Simulation summary

Pb-substituted R3m InGaZnO4 (Zn-site fraction 6.25%, dopant density 7.7×10²⁰ cm⁻³), host crystal with unmixed Ga and Zn layers at its undoped r2SCAN lattice constants, regularly spaced neutral dopants on sites with mirror symmetry only, without spin-orbit effects by TASK on r²SCAN geometries (remark: not checked against measurements) → computed mean energy of the Pb s level in the gap (above the valence band edge) 1.30 eV, computed bottom of the Pb s level in the gap (above the valence band edge) 1.21 eV, computed top of the Pb s level in the gap (above the valence band edge) 1.32 eV, filling of the Pb s level in the gap 100 %, share on Pb of the Pb s level in the gap 29 %